First-principles data

Q: What does PW91 give for hcp Co?
A: The net magnetization is 1.55 Bohr magnetons per atom.
Experimentally, Co (P63/mmc) has a saturation moment per atom of 1.72 μB (bulk).

Task: estimate the r²SCAN+rVV10 result for a (010)-oriented surface of FeB4 (space group #58) (slab thickness = 7.9 Å).
Answer: net magnetization 0.12 Bohr magnetons per atom

Task: estimate the PBEsol result for La2CoNi7Zn2 (space group #187).
Answer: net magnetization 0.15 Bohr magnetons per atom

Q: What does PBE give for CoSnO3 (space group R-3)?
A: The net magnetization is 0.60 Bohr magnetons per atom.

Task: estimate the WC result for Cu3RhCo2Al6 (space group #65) (remark: doubtful).
Answer: net magnetization 0.00 Bohr magnetons per atom

Q: What does LDA give for a (111)-oriented surface of ferrite (Fe) (slab thickness = 9.8 Å)?
A: The net magnetization is 2.38 Bohr magnetons per atom.

Task: estimate the rVV10 result for InCr3O4Cl4 (space group #25).
Answer: net magnetization 0.75 Bohr magnetons per atom

Q: What does r2SCAN give for a thin (001)-oriented layer of TiSe (thickness ≈ 9 Å, B substituted for the outermost Se)?
A: The net magnetization is 0.14 Bohr magnetons per atom.

Q: What does PBEsol give for FeCo2Ni2Pd3 (space group #6)?
A: The net magnetization is 1.08 Bohr magnetons per atom.

Q: What does PBEsol give for a thin (110)-oriented layer of MnPtSb (thickness ≈ 11 Å, Re substituted for the outermost Mn)?
A: The net magnetization is 1.05 Bohr magnetons per atom.

Q: What does r2SCAN give for a (0001)-oriented surface of hcp Tb (space group #194) (slab thickness = 5.6 Å)?
A: The net magnetization is 6.96 Bohr magnetons per atom.

Task: estimate the PBE result for a (100)-oriented surface of GdPd2P2 (space group #139) (slab thickness = 8.2 Å).
Answer: net magnetization 1.41 Bohr magnetons per atom